Simulation summary

Within LAK on r2SCAN geometries, the metal atom (of those within 4 Å) whose 1s level changes most at interstitial H (charge +1) in amorphous InGaZnO4 (remark: such values missed their lab check; a learned potential made the glass; some sites include a lasting rearrangement of the glass) is found to have a mean absolute ⁷¹Ga quadrupolar coupling constant C_Q over 25 sites where that atom is Ga of 17.5 MHz, a minimum magnitude of C_Q(⁷¹Ga) over 25 such Ga sites of 9.2 MHz, a highest gallium-71 quadrupolar coupling magnitude C_Q across 25 sites where the atom is gallium of 30.7 MHz, a 1σ spread of the ⁷¹Ga NQCC (C_Q, absolute value) across 25 Ga-occupied sites of 5.2 MHz, a size of the quadrupole coupling C_Q of ⁷¹Ga (mean over the 17 sites where it's bonded to 4 O) of 17.6 MHz and a size of the quadrupole coupling C_Q of ⁷¹Ga (mean over the 8 sites where it's bonded to 5 O) of 17.2 MHz.
Within HSE06 on r2SCAN geometries, the nearest metal to an H on metal at an O vacancy holding one H (charge +1) in In-Ga-Zn oxide (amorphous, 5:1:6 metal atomic ratio) (remark: such values missed their lab check; a learned potential made the glass) is found to have a mean absolute ⁷¹Ga quadrupolar coupling constant C_Q over 4 sites where that atom is Ga of 15.6 MHz, a minimum magnitude of C_Q(⁷¹Ga) over 4 such Ga sites of 13.9 MHz, a highest gallium-71 quadrupolar coupling magnitude C_Q across 4 sites where the atom is gallium of 17.5 MHz and a 1σ spread of the ⁷¹Ga NQCC (C_Q, absolute value) across 4 Ga-occupied sites of 1.6 MHz.